Computed values

Formula	System	Functional	Result
[Ru(C2H2N3)(H2O)5]⁺(aq)	octahedral, singlet, ligand bound by 1 ring N; ligand, in any protonation state: 1,2,4-triazole	ωB97M-V/SMD//B3LYP-D4 with no outer waters	Wiberg index of the bond between ruthenium and the ligand's endocyclic nitrogen 0.49; min. Ru–O(aqua) Wiberg bond order (WBO) 0.22; maximum ruthenium–water bond order (Wiberg) 0.30
[Ru(C3H4N2)(H2O)5]³⁺(aq)	octahedral, doublet, ligand bound by 1 ring N, protonated at ring N; ligand, in any protonation state: pyrazole	ωB97M-V/SMD//B3LYP-D4 with no outer waters	Wiberg index of the bond between ruthenium and the ligand's endocyclic nitrogen 0.58; min. Ru–O(aqua) Wiberg bond order (WBO) 0.33; maximum ruthenium–water bond order (Wiberg) 0.40
aqueous [Ru(C6H5N3)(OH)(H2O)4]²⁺	octahedral, doublet, ligand bound by 1 ring N, protonated at ring N; ligand, in any protonation state: benzotriazole	ωB97M-V/SMD//B3LYP-D4 with no outer waters	Wiberg index of the bond between ruthenium and the ligand's endocyclic nitrogen 0.47; Wiberg index W_Ru–OH 0.80; min. Ru–O(aqua) Wiberg bond order (WBO) 0.27; maximum ruthenium–water bond order (Wiberg) 0.36